First-principles data

PBE run on orthorhombic strontium magnesium fluoride SrMgF4 [Cmc21, No. 36], (001) in-plane biaxial strain of -1% finished: m_e* = 0.54 m_e
vdW-DF-C09 run on hexagonal ordered InSe0.5S0.5 [P-6m2, No. 187], (0001) in-plane biaxial strain of +1% (remark: doubtful: the gap is so narrow that the bands may be inverted) finished: m_e* = 0.06 m_e
r2SCAN+rVV10 run on rhombohedral Al5NP2As2 [R3m, No. 160] finished: m_e* = 0.19 m_e
PBEsol run on rhombohedral Cd3Mg4S4Se3 [R3m, No. 160], (11-20)-plane biaxial strain: +2.4%, cell clamped out of plane (remark: doubtful: the differences between the cells may be largely numerical noise or rounding) finished: m_e* = 0.16 m_e